First-principles data

α-cristobalite SiO2(101) with a single-silanol density of 4.9 nm⁻², reaction O-SiHMe(OEt)* + H2O → O-SiHMe(OH)* + EtOH (co-reactant's ligand exchange; following O-H* + SiHMe(OEt)2 → O-SiHMe(OEt)* + EtOH; the grafted Si is bonded to one O of the surface), lateral cell size 1.63 nm² by rev-vdW-DF2//r2SCAN+rVV10 (remark: not checked against measurements) -> binding energy of the reactant to the surface (negative if bound) -0.73 eV, reaction energy with reactants and products at infinite separation 0.08 eV, energy of reaction ΔEr at the most favourable site studied (reactants and products both separated) 0.02 eV, reaction energy ΔE from non-interacting reactants to adsorbed products, desorption not included -0.75 eV, desorption energy E_des of the gaseous product 0.82 eV
Si(111):H (1 H per top Si), etch step (*Si)3SiH + NF2(g) → (*Si)3Si• + NHF2(g) (NF2• taking H), 1.15 nm² slab model by HSE06-D3(BJ)//r2SCAN+rVV10 (remark: not checked against measurements) -> adsorption energy ΔE_ads of the unreacted species (more negative = more strongly bound) -0.09 eV, ΔE_rxn with reactants and products at infinite separation 0.13 eV, adsorbed product complex energy with respect to the isolated reactants -0.08 eV, desorption energy of the gas-phase product 0.21 eV
bare Cu2O(111), reaction AlMe3 → AlMe2* + Me* (dissociative adsorption), lateral cell size 1.24 nm² by rev-vdW-DF2//r2SCAN+rVV10 (remark: not checked against measurements; includes a rearrangement of the surface; the reference surface relaxed to a lower form) -> binding energy of the reactant to the surface (negative if bound) -2.12 eV
otherwise H-covered GaN(0001), reaction H2O(g) + Cl* → OH* + HCl(g) (exchange with a surface group; the molecule's H atom bonds to the surface group's Cl atom, and the rest of the molecule stays on the surface) at a surface Ga atom, H on three top atoms in four, a neighbouring Ga bears H, 1.05 nm² cell by RPBE//r2SCAN+rVV10 (remark: not checked against measurements) -> E_ads of the unreacted molecule (negative = bound) -0.89 eV, energy of the separated products relative to the separated reactants 0.78 eV
β-Si3N4(0001) with 6.0 NH2 and 6.0 NH per nm², etch step (*N)2(*NH)SiF + HCl(g) → (*N)2SiClF···*NH2 (HCl adding across the Si-N back bond (to *NH)), 1.50 nm² cell by r2SCAN+rVV10 (remark: not checked against measurements; a proton is already shared or passed in the adsorbed state) -> adsorption energy E_ads prior to reaction, with negative values for exothermic adsorption -1.11 eV
hydroxylated α-Al2O3(0001), with 15.3 bridging OH per nm², reaction O-H* + Ni(acac)2 → O-Ni(acac)* + Hacac (first ligand exchange), 1.37 nm² cell by r2SCAN+rVV10 (remark: not checked against measurements; a structure isn't fully relaxed) -> E_ads of the unreacted molecule (negative = bound) -1.64 eV
bare MgO(100), ligand transfer O* + GeF4 → O-GeF3* + F*, which hands F to a top Mg atom (originally bonded to 5 O), 1.41 nm² cell by rev-vdW-DF2//r2SCAN+rVV10 (remark: not checked against measurements) -> adsorption energy E_ads prior to reaction, with negative values for exothermic adsorption -2.02 eV, reaction energy from the separated reactants to the product -0.05 eV
(111) surface of germanium with one H atop every top-layer Ge atom, etch step (*Ge)3GeI + I2(g) → (*Ge)2GeI2 + *GeI (I2 breaking the Ge-Ge back bond), A = 1.25 nm² per surface cell by r2SCAN+rVV10 (remark: not checked against measurements) -> adsorption energy E_ads prior to reaction, with negative values for exothermic adsorption -0.43 eV
bare AlN(10-10), etch step *Al + *NH2 + HF(g) → *Al-F + NH3(g) (HF turning NH2 into NH3; once the site has reacted with 2 HF), 0.93 nm² cell by HSE06-D3(BJ)//r2SCAN+rVV10 (remark: not checked against measurements) -> adsorption energy ΔE_ads of the unreacted species (more negative = more strongly bound) -1.17 eV, ΔE_rxn with reactants and products at infinite separation -0.49 eV
hydroxylated (110) face of rutile SnO2 with 4.7 terminal OH and 4.7 bridging OH per nm², reaction OH* + EtOH → OEt* + H2O (surface group's replacement), lateral cell area of 1.29 nm² by RPBE//r2SCAN+rVV10 (remark: not checked against measurements; sensitive to the slab's thickness) -> E_ads of the unreacted molecule (negative = bound) -0.12 eV, energy of the separated products relative to the separated reactants 0.45 eV, energy of reaction from isolated reactants to isolated products, at the best site identified 0.31 eV, product-complex energy relative to the separated reactants (products adsorbed, not yet desorbed) 0.34 eV, E_des of the gaseous product 0.11 eV
hydroxylated β-Ga2O3(010), with 5.8 terminal OH and 5.8 bridging OH per nm², reaction O-SnMe3* + H2O → O-SnMe2(OH)* + CH4 (co-reactant's ligand exchange; following O-H* + SnMe4 → O-SnMe3* + CH4; the grafted Sn is bonded to one O of the surface), 1.37 nm² cell by RPBE//r2SCAN+rVV10 (remark: not checked against measurements) -> E_ads of the unreacted molecule (negative = bound) -0.16 eV, energy of the separated products relative to the separated reactants -0.72 eV, energy of reaction from isolated reactants to isolated products, at the best site identified -0.55 eV, product-complex energy relative to the separated reactants (products adsorbed, not yet desorbed) -0.60 eV, E_des of the gaseous product -0.12 eV
GaP(110) at zero adsorbate coverage, etch step *PH + HF(g) → F (on 1 Ga) + *PH-H (HF splitting its H-F bond; once the site has reacted with 1 HF), A = 1.25 nm² per surface cell by rev-vdW-DF2//r2SCAN+rVV10 (remark: not checked against measurements) -> adsorption energy E_ads prior to reaction, with negative values for exothermic adsorption -0.92 eV, reaction energy from the separated reactants to the product 0.06 eV
hydroxylated monoclinic HfO2 (-111) with terminal and bridging OH densities of 2.3 and 2.3 nm⁻² respectively, reaction O-H* + GeCl4 → O-GeCl3* + HCl (first ligand exchange), lateral cell size 1.31 nm² by HSE06-D3(BJ)//r2SCAN+rVV10 (remark: not checked against measurements) -> binding energy of the reactant to the surface (negative if bound) -1.62 eV, energy of reaction ΔEr at the most favourable site studied (reactants and products both separated) -1.01 eV
NH2/OH/NH-terminated a-Si2N2O (1.7, 3.4 and 3.4 groups/nm², respectively), etch step (*N)(*O)2Si(NH2) + HF(g) → (*N)(*O)SiF(NH2) + *OH (HF breaking the Si-O back bond, with a neighbouring group of the surface as the proton's relay), Si center, neighbors before reaction O (1.63 Å), O (1.64 Å), N (1.71 Å) and N (1.72 Å), scission of the 1.63 Å bond, 1.18 nm² cell by HSE06-D3(BJ)//r2SCAN+rVV10 (remark: not checked against measurements; one patch of a glass that a learned potential made; one site of one small amorphous model; the surface is metastable, as it has a lower form) -> adsorption energy ΔE_ads of the unreacted species (more negative = more strongly bound) -0.92 eV, reaction energy at the most favourable site found (product relative to separated reactants) -0.61 eV
Si0.5Ge0.5(100), with OH on each dimer's Si and H on its Ge, on alternate sides of the row, etch step (*GeH)(*Si)2Si(OH) + HBr(g) → (*GeH)(*Si)SiBr(OH) + *SiH (HBr breaking the Si-Si back bond), at a site where one Si atom starts bonded to O at 1.66, Si at 2.35, Si at 2.37, Ge at 2.47 Å, 1.22 nm² cell by RPBE//r2SCAN+rVV10 (remark: not checked against measurements; one random arrangement of the alloy) -> adsorption energy E_ads prior to reaction, with negative values for exothermic adsorption -0.08 eV, reaction energy relative to the separated reactants, at the most favorable site found -0.06 eV
bare wurtzite ZnO(10-10), ligand transfer O* + GeF4 → O-GeF3* + F*, which hands F to a top Zn atom (originally bonded to 3 O), 1.34 nm² cell by rev-vdW-DF2//r2SCAN+rVV10 (remark: not checked against measurements) -> adsorption energy E_ads prior to reaction, with negative values for exothermic adsorption -2.13 eV, reaction energy from the separated reactants to the product -1.85 eV
MgCl2(10-14) slab, ligand transfer Cl* + Hacnac → acnac* + HCl (acnac = 4-iminopent-2-en-2-olate), which hands acnac to a top Mg atom (originally bonded to 5 Cl), A = 1.56 nm² per surface cell by r2SCAN+rVV10 (remark: not checked against measurements) -> adsorption energy E_ads prior to reaction, with negative values for exothermic adsorption -1.55 eV, final-state energy before desorption, relative to the separated reactants 0.06 eV, ΔE (separated reactants → separated products, most stable surface structure found) 0.09 eV